Calculated properties

r2SCAN+rVV10 gives a slab model of the orthorhombic Pca21 HfO2 (001) surface (free-standing, 4 cation layers) (polar axis [001], coverage of 2 H2O per 26 Å² on each face, with 1 H⁺ per 26 Å² shifted from the positive face to the negative face) (remark: not checked against measurements; sensitive to the arrangement of H) a vacuum level at the polarization's positive face minus that at its negative face of 0.55 eV. LDA on r2SCAN+rVV10 geometries gives a free-standing (101) film of 8 cation layers cut from polar orthorhombic (Pca21) Hf0.5Zr0.5O2 (polar axis c, Hf and Zr in alternate planes, with 2 × (F⁻ added on the positive face and O replaced by F on the negative face) per 37 Å² cell) (remark: not checked against measurements; it may have no barrier to the lower form; only metastable) a vacuum level at the polarization's positive face minus that at its negative face of -1.07 eV. PBEsol on r2SCAN+rVV10 geometries gives a slab model of the orthorhombic Pca21 ZrO2 (111) surface (free-standing, 8 cation layers) (c as the polar axis, uptake of 4 H2O per surface in a 46 Å² cell) (remark: not checked against measurements; some molecules are loosely bound and turn easily; sensitive to the arrangement of H) a vacuum level at the polarization's positive face minus that at its negative face of -3.93 eV.